formula & symmetry & case & method & mean outward shift of the defect site's first shell of neighbours [Å] & largest shift of a host atom [Å] \\
\hline
wurtzite SiC & - & neutral vacant C site (VC), supercell size: 48 atoms & DFT (PBEsol) & -0.043 & 0.101 \\
In2GaAlO6 & P-6m2 & neutral Ga-on-In antisite, 30-atom cell & DFT (PBEsol) & -0.132 & 0.134 \\
hexagonal NbWSe$_{4}$ & P$\bar{6}$m2, No. 187 & neutral vacant Se site (VSe) (next to 3 Nb), supercell size: 24 atoms & r²SCAN+D3(BJ) & 0.179 & 0.350 \\
rhombohedral SbNi$_{2}$AlO$_{6}$ & R3, No. 146 & neutral vacant Ni site (VNi) (site 1 of 2), supercell size: 40 atoms & DFT (PBE) & 0.107 & 0.137 \\
hexagonal KSnAs & P6$_{3}$mc, No. 186 & neutral vacant K site (VK), supercell size: 24 atoms & r2SCAN meta-GGA & -0.001 & 0.057 \\
monoclinic YScAlN$_{3}$ & C2/m, No. 12 & neutral Al-on-Sc antisite (AlSc) (site 2 of 2), supercell size: 36 atoms & DFT (PBE) & -0.057 & 0.063 \\
tetragonal ordered Ge$_{0.5}$Si$_{2.5}$N$_{4}$ & I$\bar{4}$, No. 82 & neutral vacant N site (VN) (next to 1 Ge and 2 Si), supercell size: 28 atoms & DFT (PBEsol) & -0.092 & 0.339 \\
rhombohedral ordered CdS$_{0.5}$Se$_{0.5}$ & R3m, No. 160 & neutral vacant Se site (VSe), supercell size: 28 atoms & DFT (PBE) & -0.310 & 0.637 \\
monoclinic AlB$_{2}$N$_{3}$ & Cm, No. 8 & neutral Al-on-B antisite (AlB), supercell size: 36 atoms & rev-vdW-DF2 & 0.196 & 0.343 \\
Mn3Fe5 & Im-3m & neutral Fe vacancy (next to 8 Fe), 32-atom cell & DFT (PBEsol) & -0.065 & 0.065 \\
KPb2 & Fd-3m & neutral K vacancy, 24-atom cell & DFT (PBE) & -0.037 & 0.169 \\
trigonal Hf$_{4}$Al$_{2}$CN & P$\bar{3}$m1, No. 164 & neutral vacant N site (VN), supercell size: 32 atoms & DFT (PBEsol) & 0.043 & 0.047 \\